A Zn atom (bonded to 5 O at 1.90 to 2.36 Å) in a-InGaZnO4 at a low density of 5.53 g/cm³ (quenched sample no. 5, free of defects) was studied in HSE06 on r2SCAN geometries (remark: such values missed their lab check; a learned potential made the glass), where its C_Q(⁶⁷Zn) equals 19.8 MHz.
A Zn atom (bonded to 4 O; to 5 O without the defect; 3.81 Å from the defect) at interstitial H (charge -1; as a hydroxyl; nearest metals Zn at 2.5 Å, Zn at 2.6 Å, In at 2.7 Å, In at 2.8 Å and Zn at 2.9 Å) in a-InGaZnO (In:Ga:Zn = 1:1:4) was studied in DFT-r2SCAN (remark: such values missed their lab check; a learned potential made the glass; it may ionize in a larger cell; metals trap two of the electrons, and in HSE06 such forms are almost never as stable as charge +1; the sign means little, as η is near 1), where its C_Q(⁶⁷Zn) equals -15.0 MHz and its asymmetry parameter of the nuclear quadrupole interaction equals 0.94.